amorphous Al2O3 with 7.2 OH per nm², reaction CHO2* + H* → HCOOH at a full inhibitor layer of HCOOH (bound by HCOOH + OH* → CHO2* + H2O; 4.5 per nm²), 1.11 nm² cell by transition-state theory on r²SCAN+rVV10 (remark: this method missed its lab check on layers' densities and losses; one patch of a glass that a learned potential made; other bonds change too; the slab has a lower form) → activation energy of the forward reaction from the local Arrhenius slope at 250 °C 1.07 eV, logarithmic forward prefactor log10(ν_f/s⁻¹) at 250 °C 13.5, log10(k_f/s⁻¹) at 250 °C 3.1, log10(k_−1/s⁻¹) for the reverse step at 250 °C 12.1, E_a for desorption of the gaseous product (Arrhenius, 250 °C) 0.41 eV, log10 A (s⁻¹) for desorption of the gaseous product at 250 °C 16.5
bare Ru(0001), reaction CHO2* → H* + CO2 at a full inhibitor layer of HCOOH (bound by HCOOH → CHO2* + ½ H2; 7.6 per nm²), 1.57 nm² cell by transition-state theory on rev-vdW-DF2//r²SCAN+rVV10 (remark: r2SCAN+rVV10 missed its lab check on layers' densities and losses; a higher saddle may lie on the way) → activation energy of the forward reaction from the local Arrhenius slope at 250 °C 0.80 eV, log10(k_f/s⁻¹) at 250 °C 5.5, log10(k_−1/s⁻¹) for the reverse step at 250 °C 12.6
amorphous MoO3 with 4.1 OH/nm² (model of the native oxide on Mo), reaction C3H9OSi* + H* → C3H10OSi at a full inhibitor layer of (dimethylamino)trimethylsilane (bound by SiMe3(NMe2) + H* → SiC3H9* + C2H7N; 2.7 per nm²), cell footprint 1.46 nm² by transition-state theory on HSE06-D3(BJ)//r²SCAN+rVV10 (remark: r2SCAN+rVV10 missed its lab check on layers' densities and losses; an approximate top, which may be no true saddle; one patch of a glass that a learned potential made; with estimated vibrations) → activation energy of the forward reaction from the local Arrhenius slope at 250 °C 0.81 eV, log10(k_f/s⁻¹) at 250 °C 5.7, log10(k_−1/s⁻¹) for the reverse step at 250 °C 7.6
Mo (110), bare, reaction C2H5S* → C2H5* + S* at a full inhibitor layer of ethanethiol (bound by EtSH → C2H5S* + ½ H2; 5.9 per nm²), cell footprint 1.54 nm² by transition-state theory on optB88-vdW//r²SCAN+rVV10 (remark: r2SCAN+rVV10 missed its lab check on layers' densities and losses) → activation energy of the forward reaction from the local Arrhenius slope at 250 °C 0.63 eV, log10(k_f/s⁻¹) at 250 °C 7.2, log10 of the site-normalised forward rate (s⁻¹) at 250 °C, reverse step neglected 7.2